Calculated properties

formula	symmetry	system	theory	remark	result
β-Si3N4	-	Na_Si, defects of charge -3 at 1×10²⁰ cm⁻³, no scattering by free electrons or holes, mean over crystal directions	PBEsol (partly with r²SCAN force constants) + T-matrix and Boltzmann transport	the same calculation in r2SCAN missed its lab check on dopants that give free carriers; the defect's scattering is probably a little low; this method makes the pure crystal's conductivity far too high; a defect's relative effect may be much too large	reduction of the lattice thermal conductivity at 300 K 69 %
Ti_4 on fully CH3-terminated Si(111) (one CH3 on each top Si atom)	-	non-reacted adsorption configuration	HSE06+D3(BJ)//r²SCAN+rVV10	the same calculation in r2SCAN+rVV10 missed its lab check; a much lower form may have been missed; rests on an intact structure that is metastable against reacting with the surface; the program warned about an electronic state; the flat form may be barely stable, or a saddle	energy of the heaped or upright form less the flat-lying form -2.25 eV
stack of pseudomorphic Si0.75Ge0.25 on Si(001)	-	interface (2)	TASK	not checked against measurements	conduction band offset (CBM of Si less that of Si0.75Ge0.25) -0.07 eV
e + CH2=NH → HCNH + H+ + 2e (dissociative ionization, gas phase)	-	parent molecule: methanimine	ωB97M-V//ωB97X-D3(BJ)	-	thermochemical threshold energy at 0 K 17.50 eV
NbSi2	P6_222	Nb_i, Si-site Nb-Si split dumbbell, nearest low-index direction ⟨2-12⟩	r2SCAN meta-GGA	-	relaxation volume (162-site supercell) 22.9 Å³; Bader charge of the interstitial Nb atom 0.51 e
Σ51 (117)[1-10] symmetric tilt grain boundary in rock-salt ZrN	-	-	LAK + Landauer transport	the same calculation in r2SCAN missed its lab check on pure metals' clean boundaries	specific resistance 1.49 fΩ m²; mean electron reflection probability 61.4 %; Landauer conductance per area 0.4135 ×10¹⁵ S/m²
bare Pt(111)	-	one impact of a neutral 6.8 eV Xe atom, incident at 45° from the normal, on a line that passes 0.97 Å from Pt at the top and 1.34 Å from Pt at the top, slab at 0 K	r²SCAN molecular dynamics	one trajectory, not a mean	kinetic energy of the atoms that stay (at the run's end, after 393 fs) 1.36 eV; gain in potential energy (at the run's end, after 393 fs) 0.92 eV; energy carried off by the damping that stands for the surrounding solid (at the run's end, after 393 fs) 0.65 eV
ferroelectric HfO2 (space group Pca2_1) with aluminum on 12.5% of the cation sites filling contiguous a-normal cation layers in succession and compensated by vacancies on 3.12% of the oxygen sites	-	zero stress, Hf28Al4O62 supercell, homogeneous switching with the polar and spacer layers exchanging roles	r2SCAN meta-GGA	not checked against measurements	switching barrier 26.0 meV per formula unit; energy of the reversed state relative to the start, with the dopants left in place 21.5 meV per formula unit; spontaneous polarization (half the charge switched along c) 33.5 μC/cm²
pair of neutral Se and Hg atoms in vacuum	-	Φ = V/VC, with VC the bare-nucleus Coulomb repulsion, lowest electronic state found	scalar-relativistic r²SCAN	not checked against measurements	screening function (2.4 Å apart) -2.23e-05
AcOOH oxidation in aqueous medium of the Si–Ge bond in a cluster mimicking SiGe beneath a native oxide film (Si(OSiH3)2(GeH3)-GeH3)	-	3 additional explicit water molecules, 1 M etchant, stepwise oxidation	B3LYP-D4/C-PCM	this method missed its lab check; ωB97M-V's barriers for Ge and SiGe are far above those from measured etch rates	Gibbs energy rise at 25 °C (between the two points that set ωB97M-V's barrier) 73.4 kJ/mol
a Ga dangling bond (backed by three N) near the interface of SiO2 on the polar faces of Al0.25Ga0.75N	-	0.6 Å into the Al0.25Ga0.75N from interface 1, the metal face, (0001), of Al0.25Ga0.75N against SiO2, total charge 0, reaction: Ga• + HF → Ga-F + H	LC-ωPBE	one path at one site in one model; the released atom ends up bonded, not free; an end point may not be fully relaxed; the start is hardly a minimum; not checked against measurements	energy of the initial state relative to the neutral dangling bond alone and HF in the gas -0.46 eV
amorphous TiO2 with 4.1 OH/nm²	-	ethanol adsorbed, 1.46 nm² surface unit cell	transition-state theory on ωB97M-V//r²SCAN+rVV10	not checked against measurements; one patch of a glass that a learned potential made	Arrhenius activation energy of molecular desorption (250 °C) 1.09 eV; log10 of the rate constant of molecular desorption in s⁻¹ (150 °C) 4.7; log10 of the rate constant of molecular desorption in s⁻¹ (250 °C) 7.2; log10 of the rate constant of molecular desorption in s⁻¹ (350 °C) 8.8; log10 of the rate constant of molecular desorption in s⁻¹ (450 °C) 10.0
TaI adsorbed on Al-terminated Al3Ta(110)	-	-	r²SCAN+rVV10//rev-vdW-DF2	the same calculation in rev-vdW-DF2 missed its lab check	formation energy (against Ta(s), HI(g) and H2(g)) -0.20 eV
*Ti(NH)F2 → *TiNF2 + *H on the N/Ti-terminated TiN(100) facet	-	-	rev-vdW-DF2	-	N-H distance in the transition state (breaking bond) 1.37 Å; magnitude of the transition state's imaginary frequency (rigid slab) 1421 cm-1; net Bader charge on the adsorbate in the transition state -0.47 e; zero-point correction to the forward barrier -0.10 eV
reaction Me-amd* → CH3NC(CH3)NCH2* + H* on Al-terminated θ-CuAl2(001)	-	Me-amd: N,N'-dimethylacetamidinate	r²SCAN+rVV10//rev-vdW-DF2	not checked against measurements	reaction energy (each species adsorbed separately) 0.15 eV
reaction Ru(dmbd)* → Ru* + dmbd* on Ru(10-15)	-	dmbd: 2,3-dimethylbutadiene	r²SCAN+rVV10//rev-vdW-DF2	this method puts whole depositions too far uphill	reaction energy (each species adsorbed separately) -0.15 eV
SiMe4 adsorbed on hydroxylated hexagonal La2O3(0001), with 10.0 OH per nm²	-	adsorbed as the whole molecule, 0.83 per square nanometre	r²SCAN+rVV10	one of several forms of this termination; the surface is metastable, as it has a lower form	shortest nonbonded distance from adsorbate H to surface La 3.09 Å
amorphous phase of In-Ga-Zn-O with 2:3:1 cation stoichiometry	-	O atom (neighbours Zn at 1.93 Å (which has 4 O), In at 2.09 Å (5 O), In at 2.23 Å (6 O); H at 2.02 Å; 2.02 Å from the defect) with the most spin in its sphere at interstitial H (charge 0; as H on metal; nearest metals Zn at 1.8 Å, Ga at 2.2 Å, In at 2.5 Å, Ga at 3.2 Å and Ga at 3.4 Å)	r2SCAN meta-GGA	a learned potential made the glass; the structure isn't a minimum in HSE06; this form is never the stable one in HSE06	isotropic ¹⁷O hyperfine coupling -82.0 MHz; principal ¹⁷O hyperfine value (smallest in size) -28.0 MHz; principal ¹⁷O hyperfine value (middle in size) -31.0 MHz; principal ¹⁷O hyperfine value (largest in size) -188 MHz
amorphous InGaZnO4	-	O atom (bonded to 2 In, 1 Ga and 1 Zn; 2.55 Å from the defect) at interstitial H (charge -1; as H on metal; nearest metals Zn at 1.7 Å, In at 1.8 Å, Zn at 2.8 Å, In at 2.8 Å and Ga at 2.9 Å)	r2SCAN meta-GGA	such values missed their lab check; a learned potential made the glass; usually not the lowest form at this charge	quadrupole coupling C_Q of ¹⁷O -2.47 MHz; field-gradient asymmetry η 0.38
single Cu adatom on Ge-substituted Co(0001) (Ge in 1/4 of the top layer)	-	-	RPBE	the added element's arrangement is assumed	distance to the nearest Co atom (at its lowest site) 2.45 Å; height above the clean surface's outermost atom (at its lowest site) 1.68 Å; Bader charge (at its lowest site) 0.02 e; magnitude of its Hirshfeld spin moment (at its lowest site) 0.10 μB
gas-phase ion-pair formation e⁻ + Ru(CO)(PMe3) → Ru(CO)⁻ + PMe3⁺ + e⁻	-	-	r²SCAN-D4//ωB97X-D3(BJ)	not checked against measurements; a ground state's spin is unsure	thermochemical threshold energy at 0 K 8.25 eV
vacancy-compensated Sr-doped Pca2₁ Hf0.5Zr0.5O2, Sr on 3.12% of cation sites and vacancies on 1.56% of O sites	-	no applied stress, one quasirandom Zr16Hf15SrO63 supercell, single-domain homogeneous reversal, Pbcm-mediated, O crossing from one side of the cation planes to the other	DFT-LDA	not checked against measurements	switching barrier 145.0 meV per formula unit; energy of the reversed state relative to the start, with the dopants left in place 0.5 meV per formula unit; spontaneous polarization (half the charge switched along c) 65.0 μC/cm²
WC	P-6m2	substrate-free layer, 1.26 nm thick, parallel to the (10-10) plane, asymmetric slab of 10 atomic layers, C-terminated top surface, T = 300 K, transport along [1-210]	PBEsol + non-self-consistent spin-orbit coupling on rescaled r²SCAN geometries	not checked against measurements; functionals differ widely on its moments	ballistic conductance per width (Fermi level shifted by -0.2 eV) 13.7 G₀/nm; ballistic conductance per width (Fermi level shifted by -0.1 eV) 13.0 G₀/nm; ballistic conductance per width (Fermi level shifted by +0.1 eV) 10.7 G₀/nm; ballistic conductance per width (Fermi level shifted by +0.2 eV) 9.13 G₀/nm
the gas-phase dissociation Mg(NEtMe)(OH)⁻ → Mg(OH)⁻ + NEtMe	-	-	ωB97M-V//ωB97X-D3(BJ)	not checked against measurements	dissociation energy at 0 K 1.98 eV